Within PBEsol, CaRuNiSi₂(100) surface in #119 (film thickness 4.0 Å) is found to have a calculated band gap of 0.00 eV.

Ca₄Po₃Te in #221 was studied in HSE06, where its calculated band gap equals 2.18 eV.

Within HSE06, Ti3Mo3Al2 in R32 is found to have a calculated band gap of 0.00 eV.

RbMgRhCl₆ in #149 was studied in HSE06, where its calculated band gap equals 3.65 eV.

MgZn₂Te₃(110) surface in #20 (film thickness 11.8 Å) was studied in HISS, where its calculated band gap equals 3.13 eV.

A (100) slab of MnAu₃ (about 8 Å thick, with copper in place of the outermost gold) was studied in HSE06, where its calculated band gap equals 0.00 eV.

Experiment gives bulk Co2B (I4/mcm) a band gap of 0 eV (a metal, no gap). Co₂B(100) surface in #140 (film thickness 4.9 Å) was studied in HISS, where its calculated band gap equals 0.00 eV.

Within HSE06, Pd₅Sn(100) surface in #12 (film thickness 8.3 Å) is found to have a calculated band gap of 0.00 eV.

Within HSE06, ScRhAu₂(100) surface in #139 (film thickness 5.8 Å) is found to have a calculated band gap of 0.00 eV.

SrSO₃(010) surface in #11 (film thickness 5.3 Å) was studied in HSE06@PBE, where its calculated band gap equals 5.45 eV.

Within HSE12s+SOC, the (001) surface of ZrTi2Nb6 in C2/m (14.0 Å film) is found to have a calculated band gap of 0.00 eV.

HfMoSi₄(110) surface in #123 (film thickness 6.8 Å) was studied in HSE06, where its calculated band gap equals 0.00 eV.

NbCu₂ in #139 was studied in r2SCAN+SOC, where its calculated band gap equals 0.00 eV.

Within r²SCAN, La₄YGa₅(110) surface in #123 (film thickness 10.3 Å) is found to have a calculated band gap of 0.00 eV.

arsenopyrite-type FeAsTe was studied in EV93, where its calculated band gap equals 0.72 eV.

Within HSE06, ScZr3In3 in P63/m is found to have a calculated band gap of 0.00 eV.